With r²SCAN with spin–orbit coupling, we obtain for FeNi<sub>3</sub>B<sub>2</sub> in Fmm2 a magnetic anisotropy constant of 0.40 MJ/m³, a magnetic anisotropy energy of 0.13 meV per magnetic atom, a magnetic anisotropy field of 1.5 T, a magnetic hardness parameter of 1.05, a bound on the energy product of 92 kJ/m³ and a spin magnetisation of 0.68 T.

With r²SCAN with spin–orbit coupling, we obtain for PdPt<sub>3</sub>Ag<sub>2</sub> in P-3m1 a magnetic anisotropy constant of -0.63 MJ/m³, a magnetic anisotropy energy of -0.37 meV per magnetic atom and a spin magnetisation of 0.07 T.